Simulation summary

CsLiAuSb (R3m, No. 160) by r2SCAN+rVV10 → shortest Au–Sb bond length 2.76 Å, shortest Li–Sb bond length 2.76 Å, shortest Cs–Li bond length 3.33 Å